- TiCo2Be (Fm-3m): PBE bulk modulus 192 GPa
- cadmoselite (cadmium(II) selenide): r2SCAN+rVV10 bulk modulus 54 GPa; vs measured: bulk modulus 55 GPa
- Cd5HgSe2Te4 (P3m1): Stillinger-Weber (force field) bulk modulus 46 GPa
- NbAl5 (P6322): PET-MAD-S 1.6 (machine-learned potential) bulk modulus 108 GPa
- vanadium metal (Im-3m): PBEsol bulk modulus 199 GPa; vs measured: bulk modulus 155.6 GPa (bcc, 298 K, derived from single-crystal elastic constants)
- Ca2MnVO6 (P4/mmm): SevenNet-0 (machine-learned potential) bulk modulus 133 GPa
- Sn2Hg3Se4Te (I4mm): PET-MAD-S 1.6 (machine-learned potential) bulk modulus 34 GPa
- ErNi4Ag (F-43m): MACE-MPA-0 (machine-learned potential) bulk modulus 145 GPa
- wurtzite cadmium(II) telluride, initially wurtzite: Stillinger-Weber (force field) bulk modulus 28 GPa; vs measured: CdTe (zincblende, F-43m): bulk modulus 42 GPa
- Mg2SnSiO6 (R3): PBE+D3(BJ) bulk modulus 165 GPa
- Cd2ZnTe3 (Cm), Cm order: PET-MAD-S 1.6+D3(BJ) (machine-learned potential) bulk modulus 43 GPa
- LuPtBi (P-43m): PET-OMAD-S (machine-learned potential) bulk modulus 87 GPa
- Hg2Zn2S3Se (P3m1): PET-OMat-S (machine-learned potential) bulk modulus 54 GPa
- LiCo4Au2Cd (Pmmm): PET-OMat-S (machine-learned potential) bulk modulus 114 GPa
- PdAuSn8 (C222): PBEsol bulk modulus 65 GPa
- Pt2NiIn (C2/m): PET-OMat-S (machine-learned potential) bulk modulus 164 GPa
- B3Al5N8 (Pm): PBEsol bulk modulus 239 GPa
- CaZn2Ga2 (P4/nmm): SevenNet-l3i5 (machine-learned potential) bulk modulus 58 GPa
- InGaP2 (P3m1): PBEsol bulk modulus 73 GPa
- Cd4SSeTe2 (P3m1): PET-OMat-S (machine-learned potential) bulk modulus 40 GPa
- Ca2In2O5 (Pmm2): PBEsol bulk modulus 93 GPa
- Y6AlGaN8 (C2/m): SevenNet-l3i5 (machine-learned potential) bulk modulus 174 GPa
- ScInAlN3 (P3m1): optB88-vdW bulk modulus 194 GPa
- molybdenum: PBE bulk modulus 259 GPa; vs measured: bulk modulus 261 GPa (fiber)